Simulation summary

[rev-vdW-DF2] low-cristobalite SiO2(101) (single-silanol coverage: 4.9 nm⁻²), band of the antisymmetric deformation of CH3 bonded to C (2 modes per cell) at the reacting site after the step O-SiMe3* + ZnEt2 → O-ZnEt* + SiMe3Et (earlier: SiMe3(NMe2) binds at O-H and loses NMe2 as HNMe2), 1.6 nm² surface cell (remark: not checked against measurements; the product may have lower forms): infrared intensity per cell for polarization perpendicular to the surface = 2.4 km/mol